1. V3W3N4 (P4mm): PET-MAD-S 1.6 (machine-learned potential) formation energy from the elements -0.75 eV/atom
2. PdPt3Te8 (R-3): MACE-MPA-0 (machine-learned potential) C44 27.23 GPa, maximum phonon frequency at Γ (simulation cell) 133.4 1/cm, Poisson's ratio from the Hill-averaged bulk and shear moduli 0.341, aggregate compressional wave velocity VP 3.313 km/s, speed of sound (shear waves, polycrystal) 1.627 km/s, Debye temperature derived from elastic moduli 185.7 K
3. WIr3 (Pm-3m): HSE06 (remark: doubtful: it includes the strain energy of another functional's geometry) formation energy from the elements -0.34 eV/atom
4. KLaFe2O6 (P4/mmm), neutral K-on-La antisite, 40-atom cell: r2SCAN avg. 1NN radial relaxation around the defect (+ outward, − inward) 0.082 angstrom, maximum change in position of a host atom 0.089 angstrom
5. Ga4AlSb5 (I-4), (100)-oriented surface, 19.4 Å thick: TASK IP 4.88 eV
6. Ga5AlN5P (Cm), neutral point defect P_{N} (site 5 of 5), 36-atom host supercell, chemical potentials taken from the elemental phases: MACE-MPA-0 (machine-learned potential) energy of formation 1.98 eV
7. TiCoSi4 (R-3m), (11-20)-oriented surface, 3.6 Å thick: HSE06 (remark: doubtful: it includes the strain energy of another functional's geometry) surface formation energy 1.71 J m-2
8. Ge2Bi2S2Te3 (R3m), point defect Se_{S} (next to 3 Bi), 1/8 substitution: rVV10 calculated widest band gap in the vicinity of the Fermi level 0.428 eV, calculated ε(lowest unoccupied) − ε(highest occupied) 0.428 eV
9. La2CoAg (P21/m): PBEsol bulk modulus B 56 GPa
10. pilsenite (Bi4Te3) (R-3m), point defect Pt_{Bi} (6-fold site), 1/16 substitution: PBEsol calculated ε(lowest unoccupied) − ε(highest occupied) 0.000 eV
11. CaCuSb (P63/mmc), neutral Sb vacancy, 24-atom cell, from the pure elements: TPSS (remark: doubtful: it includes the strain energy of another functional's geometry) energy of formation 3.42 eV
12. MnTi3C2As2 (P3m1), neutral As interstitial, 32-atom cell: r2SCAN electronic DOS in a window of about ±0.4 eV centered on the Fermi energy 0.402 states/eV per atom, near-EF spin polarization 6.87 %, total spin magnetic moment of the cell 7.599 μB, highest spin magnetic moment among all atomic sites 2.553 μB
13. Ta3CrC4 (P4/mmm): PBEsol unit cell dimension a 3.108 angstrom, lattice parameter c 8.693 angstrom
14. TaNb3AsP3 (Cm), neutral point defect As_{Nb} (site 1 of 6), calculated in a cell of 32 atoms: r2SCAN electronic DOS in a window of about ±0.4 eV centered on the Fermi energy 0.330 states/eV per atom
15. V14MoIr (P4/mmm), neutral point defect Vac_{V} (site 2 of 5), calculated in a cell of 32 atoms: r2SCAN avg. 1NN radial relaxation around the defect (+ outward, − inward) -0.085 angstrom, maximum change in position of a host atom 0.085 angstrom
16. Sr2ScO3F (P4/nmm), neutral point defect V_{F}, 28-atom host supercell, chemical potentials taken from the elemental phases: PBEsol energy of formation 6.16 eV
17. CsCl-type LaTl (Pm-3m): r²SCAN+SOC electronic DOS in a window of about ±0.4 eV centered on the Fermi energy 0.801 states/eV per atom
18. VRh8 (I4/mmm), (100)-oriented surface, 8.0 Å thick: LDA (remark: doubtful: it includes the strain energy of another functional's geometry) surface formation energy 3.08 J m-2
19. Y3Au2Ga (P4/mmm), (110) surface, 10.0 Å film: SG4 vacuum work function 3.37 eV
20. Sn2Ge6SeTe7 (P1), neutral point defect Sn_{i}, 32-atom host supercell, chemical potentials taken from the elemental phases: HSE06 (remark: doubtful: it includes the strain energy of another functional's geometry) energy of formation 2.81 eV
21. Ba3OS2 (P-3m1), neutral point defect O_{i}, calculated in a cell of 24 atoms: HSE06 calculated widest band gap in the vicinity of the Fermi level 3.002 eV, calculated ε(lowest unoccupied) − ε(highest occupied) 3.002 eV
22. CsYMnBr6 (P312): r²SCAN+rVV10 highest spin magnetic moment among all atomic sites 4.608 μB
23. Mg4Bi2N (I4/mmm), (100)-oriented surface, 10.9 Å thick: MVS vacuum work function 4.33 eV
24. NbW2MoS8 (Imm2), point defect Sb_{W}, 1/4 substitution: rVV10 electronic DOS in a window of about ±0.4 eV centered on the Fermi energy 0.414 states/eV per atom
25. Au6Sn2Bi (C2/c), point defect Sb_{Bi}, 1/4 substitution: HSE06 ΔE_sub 0.10 eV
26. Sn2Ge3Si3 (Amm2), point defect Al_{Sn}, 1/8 substitution: LDA calculated ε(lowest unoccupied) − ε(highest occupied) 0.000 eV
27. MnFe3Se4 (P-42m), point defect Au_{Mn}, 1/4 substitution: PBEsol unit cell dimension a 5.324 angstrom, lattice parameter c 5.329 angstrom, average nearest-neighbor distance at the 10-coordinate dopant site 2.631 angstrom, volume change per atom 0.388 %
28. K3Cl2I (P-3m1), (11-20)-oriented surface, 6.9 Å thick: HSE06 EA 1.45 eV
29. Sc2InSe (P63/mmc), (11-20)-oriented surface, 3.6 Å thick: BEEF-vdW electronic DOS in a window of about ±0.2 eV centered on the Fermi energy 1.094 states/eV per atom
30. Au2Zn2Al, (010) surface slab, thickness ≈ 14 Å, indices referred to the ordered cell, Cu substituted for the outermost Au: PBEsol (remark: doubtful: the cells may differ in a second way, such as a distortion that only some of them made, so their differences needn't come from the stated change) vacuum work function 4.54 eV
31. Ga2Al5P7 (Imm2), point defect Ni_{Ga}, 1/4 substitution: PBEsol (remark: doubtful: the moment doesn't fit the electron count, so bands are partly filled on this k-mesh) total spin magnetic moment of the cell 0.778 μB, highest spin magnetic moment among all atomic sites 0.305 μB
32. LaYRu4 (F-43m): HSE06 electronic DOS in a window of about ±0.4 eV centered on the Fermi energy 0.653 states/eV per atom